Ag4Zn2Ga in Cmmm / r2SCAN / formation energy per atom 0.0 eV atom⁻¹